First-principles data

crystal & case & theory & result \\
\hline
Si$_{2}$Cl$_{6}$ on CoSi(100), Co/Si-terminated, precovered with EtCp at 1.9 nm⁻² & lateral cell area: 1.56 nm² & rev-vdW-DF2 & minimum adsorbate–surface Si–Co distance 2.25 angstrom; minimum adsorbate–surface Cl–Co distance 2.28 angstrom; longest intra-adsorbate Cl-Si bond length 2.43 angstrom; internal Si-Si bond length of the adsorbate 2.38 angstrom \\
SiH$_{2}$CH$_{3}$ on Si-terminated CoSi$_{2}$(111) with 1.3 iPr-amd nm⁻² preadsorbed & 1.49 nm² cell, iPr-amd: N,N'-diisopropylacetamidinate & rev-vdW-DF2 & minimum adsorbate–surface Si–Co distance 2.36 angstrom; shortest bond between an Si atom of the adsorbate and an Si atom of the surface 2.83 angstrom; d(C–H) in the adsorbate 1.10 angstrom; d(C–Si) in the adsorbate 1.91 angstrom; longest intra-adsorbate Si-H bond length 1.52 angstrom \\